Simulation summary

α-Al2O3, La substituting for Al neighboring La substituting for Al, charge 0, atom: Al with 6 O at 1.83 to 2.12 Å, 4.7 Å from the defect by DFT-r2SCAN -> ground-state q_Bader(Al) 2.51 e, Al Bader charge variation ΔQ with respect to the perfect lattice 0.00 e
wurtzite AlN, C substituting for N neighboring S substituting for N, charge state 0 by DFT-r2SCAN -> net atomic charge from Bader analysis for one Al atom 4.3 Å from the center of the defect 2.40 e, average net Bader charge of 4 nitrogen atoms at a distance of 4.5 Å from the defect centre -2.40 e, net atomic charge from Bader analysis for one N atom 6.3 Å from the center of the defect -2.41 e